According to PET-MAD-S 1.6 (machine-learned potential), Mg$_5$CaAs$_4$ (space group P-3m1) (+2% (0001) biaxial strain, out-of-plane dimension fixed) has an energy relative to the unstrained cell of 7.840 meV/atom and a mean in-plane stress, positive in tension of 2.701 GPa.
At the r²SCAN+rVV10 level, AgSnGaF6 (space group P3) (-0.75% biaxial strain in the (0001) plane) shows a lattice constant a of 5.519 Å, a lattice constant c of 4.384 Å, a density of 5.891 g/cm³, a mean distance to the nearest neighbour of 2.023 Å, a shortest distance from Sn to its first shell of neighbours of 2.400 Å and a longest distance from Sn to its first shell of neighbours of 2.460 Å.